{"compound": "Al3BP3As", "space_group": "Pmm2", "method": "DFT (LDA)", "mean atomic volume [Å³ per atom]": 18.2}
{"compound": "ZnPbPAs", "space_group": "R3m", "method": "DFT-HSE06", "formation energy from the elements [eV per atom]": -0.05}
{"compound": "NaICl6", "space_group": "R-3", "method": "DFT-PBEsol", "calculated energy gap [eV]": 2.48}
{"compound": "Ba2SrAu3O6", "space_group": "C2/m", "method": "DFT-r2SCAN", "near-Fermi-level density of states (DOS, window half-width ≈ 0.4 eV) [states/eV per atom]": 1.117, "highest Γ-point phonon frequency of the simulation cell [1/cm]": 674.1, "enthalpy of mixing ΔH_mix from the R-3m end members BaAuO2 and SrAuO2 [meV atom⁻¹]": 1.661}
{"compound": "Rh2CdCu3", "space_group": "Cmmm", "system": "lattice parameters set to Rh2CdZn3 values", "method": "DFT-r2SCAN", "mean NN distance [Å]": 2.627, "Cu-site bond length averaged over the 12 nearest neighbours [Å]": 2.745}
{"compound": "MgYAu2Cd2", "space_group": "P-3m1", "method": "DFT-HSE06", "remark": "without LO-TO splitting", "highest phonon wavenumber at q = 0 (without LO–TO splitting) [1/cm]": 227}
{"compound": "Ba3SrC8", "space_group": "C2", "method": "DFT-PBEsol", "mean atomic volume [Å³ per atom]": 21.6}
{"compound": "MoPt2-type WPt2", "system": "-2.25% strain along the [100] axis, no transverse cell relaxation", "method": "DFT-HSE06", "calculated energy gap [eV]": 0.00}
{"compound": "Ta2Se3", "space_group": "P21/m", "system": "(100) in-plane biaxial strain of +2.4%, no out-of-plane cell relaxation", "method": "DFT-r2SCAN", "lowest zone-center optical phonon frequency (negative if imaginary) [1/cm]": 60.39}
{"compound": "Sr2PdTeO6", "space_group": "C2/m", "method": "DFT-r2SCAN", "length of lattice vector a [Å]": 10.76, "b-axis lattice constant [Å]": 5.406, "lattice constant c [Å]": 5.050, "ρ_calc [g/cc]": 6.067, "mean NN distance [Å]": 2.046, "conventional unit cell angle β [°]": 109.7}
{"compound": "Zr4BiAs3Se4", "space_group": "Cm", "method": "DFT-PBEsol", "near-Fermi-level density of states (DOS, window half-width ≈ 0.4 eV) [states/eV per atom]": 0.206, "G_VRH [GPa]": 61.13, "aggregate Young's modulus Y (VRH) [GPa]": 151.7, "highest Γ-point phonon frequency of the simulation cell [1/cm]": 258.6, "enthalpy of mixing ΔH_mix from the Immm end members ZrAsSe and ZrBiSe [meV atom⁻¹]": 7.888, "isotropic Poisson ratio (VRH)": 0.241}
{"compound": "Ca3AlGa2Si2NbO14", "space_group": "C2", "method": "DFT-HSE06", "calculated minimum vertical band gap [eV]": 5.513}
{"compound": "PtPdNi2Si2", "space_group": "P4mm", "system": "under uniaxial strain of +0.8% in the [001] direction", "method": "DFT-r2SCAN", "calculated energy gap [eV]": 0.00}
{"compound": "SrB2Se4", "space_group": "Cccm", "method": "mBJ", "remark": "doubtful", "hole effective mass (harmonic mean over directions) [m0]": 0.700}
{"compound": "Y2ScPt6Pd3", "space_group": "C2/m", "method": "WC", "remark": "doubtful: it includes the strain energy of another functional's geometry", "enthalpy of mixing ΔH_mix from the P4/mmm end members YPt2Pd and ScPt2Pd [meV atom⁻¹]": 9.262}
{"compound": "hexagonal ZrO", "space_group": "P-62m", "method": "HSE03", "lowest zone-center optical phonon frequency (negative if imaginary) [1/cm]": 194.4}